According to r2SCAN, P1 Pd1 Sr1 (P6₃/mmc) has a mean atomic volume of 22.0 Å^3/atom. At the r2SCAN level, the (101) surface of CuCrSnS4 (P4122) (remark: may be polar) shows an E_surf of 0.67 J m-2. At the r2SCAN+rVV10 level, the (210) surface of Cu1 In2 Se4 (Fd-3m) shows an E_surf of 0.46 J m-2. According to r2SCAN+rVV10, anti-Th3P4-type La₄Sb₃ has a density of 6.75 g/cc, a ΔE vs. competing phases of -2 meV per atom, a cohesive energy (E_coh) of 4.95 eV per atom and a D(E_F) of 1.14 per eV per atom. At the r2SCAN, of the electrons alone, at long wavelengths level, In1 S3 Si1 (P-31m) shows a birefringence of 0.485 and a refr. index of 2.500. At the an optimally tuned hybrid with spin-orbit coupling level, ordered CdTe₀.₇₅Se₀.₂₅ (Pmm2) shows a computed electronic band gap of 1.48 eV. According to r2SCAN+rVV10, averaged at 300 K, Ga1 In1 S3 (P6₁) has an avg. m_h* of 2.98 m_e. At the HSE06 level, Hg2 O4 Pb1 (C2/m) (temperature: 300) shows a κ_L along c at room temperature (HSE06, phonon BTE) of 4.09 W/(m K). According to r2SCAN, Al1 Cu1 S4 Zn2 (I-42m) has an ε_∞ of 5.72, a lowest optical phonon frequency at Γ of 87 cm-1 and a maximum zone-center phonon frequency with LO-TO splitting of 470 cm-1. According to an optimally tuned hybrid (PBE-based), ordered BeSiSb₁.₅P₀.₅ (C2) has a tuned SR EXX fraction of 24.7 % and a spread of the Wannier function used for tuning of 4.11 Å². At the r2SCAN level, Ga2 S1 Si1 (I-42d) shows a shear modulus G of 41 GPa and an elastic modulus of 102 GPa. At the G0W0@r2SCAN level, As12 O20 Os1 (I23) shows a fast impact-ionisation onset E_onset (electrons, G0W0) of 4.39 eV, a computed E_g (G0W0, as used in the ionization rates) of 1.86 eV, a G0W0 onset of fast hole-initiated impact ionisation of 5.7 eV and an electron lifetime τ(E_c + 15 eV) from G_0W_0 of 0.71 fs. Measurements on ZnGeP2 (I-42d) find a band gap of 2.2 eV (chalcopyrite, 298 K). According to HSE06, chalcopyrite-type ZGP has a computed electronic band gap of 1.93 eV. At the HSE06 level, Cd3 O7 Ti2 (Cmc2₁) shows a computed electronic band gap of 3.61 eV. At the r2SCAN level, the (20-21) surface of Ga1 Hf1 Ni1 (P-62m) (spin polarization neglected) shows an E_surf of 2.14 J m-2. At the r2SCAN level, the (100) surface of Ag8 Pt1 (I4/mmm) shows an E_surf of 1.11 J m-2.